Simulation summary

Within r²SCAN+rVV10, the reaction [C4H7O]* + Mo(cht)(CO)3 → [C4H7O]Mo(cht)(CO)2* + CO (Mo(cht)(CO)3 = tricarbonyl(cycloheptatriene)molybdenum) at a full inhibitor layer of butanal (bound by butanal → C4H7O* + ½ H2; 5.9 per nm²), less one molecule per cell, on clean Mo(110) surface (1.54 nm² of surface per supercell) (remark: a spectator ligand has slipped on or left its metal; an unconfirmed saddle) is found to have a reacting Mo–O bond distance at the saddle point of 2.07 Å and a reacting Mo–C bond distance at the saddle point of 3.42 Å.

Within r²SCAN+rVV10, the reaction Mo(CO)6 → Mo(CO)5* + CO at a full inhibitor layer of CF3COOH (bound by CF3COOH + OH* → C2O2F3* + H2O; 3.4 per nm²) on OH-terminated amorphous SiO2 (4.1 OH nm⁻²) (1.45 nm² of surface per supercell) (remark: an unconfirmed saddle; one patch of a glass that a learned potential made; the slab has a lower form) is found to have a reacting Mo–O bond distance at the saddle point of 3.06 Å and a reacting Mo–C bond distance at the saddle point of 3.63 Å.

The reaction MoO2Cl2 → MoOCl2* + O* at a full inhibitor layer of ethanol (bound by EtOH → C2H5O* + ½ H2; 5.7 per nm²), less one molecule per cell, on clean Ru(0001) surface (1.57 nm² of surface per supercell) was studied in r²SCAN+rVV10 (remark: the inhibitors move aside, over an unknown barrier), where its reacting Mo–O bond distance at the saddle point equals 1.92 Å, its reacting Mo–Ru bond distance at the saddle point equals 2.86 Å and its reacting O–Ru bond distance at the saddle point equals 2.59 Å.

The reaction MoCl5 → MoCl4* + Cl* at a full inhibitor layer of (dimethylamino)trimethylsilane (bound by SiMe3(NMe2) + H* → SiC3H9* + C2H7N; 2.7 per nm²) on OH-terminated a-WO3 (4.1 OH/nm²) as a model for tungsten native oxide (1.46 nm² of surface per supercell) was studied in r²SCAN+rVV10 (remark: an unconfirmed saddle; one patch of a glass that a learned potential made), where its reacting Mo–O bond distance at the saddle point equals 2.83 Å, its reacting Cl–W bond distance at the saddle point equals 4.34 Å, its reacting Mo–Cl bond distance at the saddle point equals 2.28 Å and its reacting O–W bond distance at the saddle point equals 1.72 Å.

The reaction MoCl5 → MoCl4* + Cl* at a full inhibitor layer of (dimethylamino)trimethylsilane (bound by SiMe3(NMe2) + H* → SiC3H9* + C2H7N; 2.5 per nm²) on OH-terminated amorphous HfO2 (6.7 OH nm⁻²) (1.19 nm² of surface per supercell) was studied in r²SCAN+rVV10 (remark: one patch of a glass that a learned potential made), where its reacting Mo–O bond distance at the saddle point equals 1.99 Å, its reacting Cl–Hf bond distance at the saddle point equals 2.88 Å and its reacting Mo–Cl bond distance at the saddle point equals 3.18 Å.

The reaction [C5H7O2]* + Mo(NtBu)2(NMe2)2 → NMe2* + [C5H7O2]Mo(NtBu)2(NMe2)* (Mo(NtBu)2(NMe2)2 = bis(tert-butylimido)bis(dimethylamido)molybdenum) at a full inhibitor layer of acetylacetone (enol) (bound by Hacac → C5H7O2* + ½ H2; 2.7 per nm²) on clean W(110) surface (1.48 nm² of surface per supercell) was studied in r²SCAN+rVV10, where its reacting Mo–O bond distance at the saddle point equals 2.16 Å, its reacting Mo–N bond distance at the saddle point equals 3.09 Å and its reacting N–W bond distance at the saddle point equals 2.96 Å.

Within r²SCAN+rVV10, the reaction MoCl5 → MoCl4* + Cl* at a full inhibitor layer of acetic acid (bound by AcOH + OH* → C2H3O2* + H2O; 4.5 per nm²) on hydroxylated m-ZrO2(-111) with 4.5 bridging OH/nm² (1.33 nm² of surface per supercell) (remark: an unconfirmed saddle; other bonds change too) is found to have a reacting Mo–O bond distance at the saddle point of 2.66 Å, a reacting Cl–Zr bond distance at the saddle point of 3.11 Å, a reacting Mo–Cl bond distance at the saddle point of 2.33 Å and a reacting O–Zr bond distance at the saddle point of 2.42 Å.

The reaction MoCl5 → MoCl4* + Cl* at a full inhibitor layer of ethanol (bound by EtOH + OH* → C2H5O* + H2O; 4.7 per nm²) on OH-terminated amorphous Ta2O5 (4.7 OH nm⁻²) (1.27 nm² of surface per supercell) was studied in r²SCAN+rVV10 (remark: an unconfirmed saddle; one patch of a glass that a learned potential made; the slab has a lower form), where its reacting Mo–O bond distance at the saddle point equals 2.64 Å, its reacting Cl–Ta bond distance at the saddle point equals 2.70 Å, its reacting Mo–Cl bond distance at the saddle point equals 2.52 Å and its reacting O–Ta bond distance at the saddle point equals 2.04 Å.